When a Si dangling bond (backed by two Si and one Ge) with added F near the interface of HfO2/SiO2 on Si0.5Ge0.5(001) strained to Si (0.6 Å deep in Si0.5Ge0.5, from interface 1 at its top (001) face bordering SiO2) is calculated with HSE (remark: one site in one model; shallow levels aren't counted; a lower structure may be missing), the stable charge across the gap of Si0.5Ge0.5 is 0.00 e.

We ran r²SCAN on a vacant O site near the interface of SiO2 on the (001) surface of Si0.5Ge0.5 strained to Si (2.1 Å from interface 2 in a-SiO2, coordinated by 2 Si) (remark: one site in one model; shallow levels aren't counted) and found that its stable charge across the gap of Si0.5Ge0.5 is 0.00 e.